DFT results

With r2SCAN, we obtain for BaNbO₆RuSr (space group P6₃/mmc) a ΔEf of -2.7 eV/atom.
With HSE06, we obtain for calcite-type BFeO₃ (space group R3̄c) a HSE06-calculated average altermagnetic (AM) splitting of opposite-spin bands of 0.065 eV.
Calculations on CaCr₆Sn (space group P2₁/m) with r2SCAN yield a ΔEf of -0.1 eV/atom.
Calculations on CuFMnO₅Te (space group Pna2₁) with HSE06 yield a HSE06-calculated average altermagnetic (AM) splitting of opposite-spin bands of 0.050 eV.
With r2SCAN, we obtain for Ir2Si3 (space group Pbcn) a mass per unit volume of 9.91 g/cm³, a decomposition energy ΔEd (compound minus competing phases) of 249 meV per atom, an atomization energy per atom of 6.09 eV/atom and a DOS at the Fermi level of 0.13 per eV per atom.
Calculations on BTe (space group P3̄m1) with r²SCAN+rVV10 yield a ΔEf of 0.1 eV/atom.
Calculations on C₂₆H₂₂O₂N₆S₁₆ (space group P1̄) with G0W0@r²SCAN, before the exciton yield a calculated Eg (G0W0, no excitonic correction) of 2.14 eV.
Calculations on MnORuZr₄ (space group F4̄3m) with r2SCAN yield a V/N of 17 Å^3/atom.
Calculations on Au₄V (space group I4/m) with r2SCAN yield a V/N of 17 Å^3/atom.
With r2SCAN, we obtain for B6As (space group R-3m) a net magnetic moment μ of 0.0 μB per atom.
Calculations on Fe₁₁O₁₆ (space group Cmc2₁) with r²SCAN+U yield a shear modulus G of 68 GPa and a modulus of elasticity in tension of 180 GPa.
With r²SCAN+rVV10, we obtain for the (001) surface of Zr3NbFe8 (space group P-4m2) an electron work function of 3.7 eV.
With r2SCAN, we obtain for the BiO₆TcV(101̄) surface (space group P1) (remark: may be polar) a surface energy σ of 0.7 J m⁻².
With r2SCAN, we obtain for B₆C₈Mg₃ (space group P2₁/c) a V/N of 9 Å^3/atom.
With PBEsol, we obtain for BiO₄Pt₃ (space group Pm3̄n) a calculated bandgap energy of 0.0 eV.
Calculations on AlLa₂N₅W (space group P1) with r2SCAN yield a calculated min. direct gap of 2.13 eV.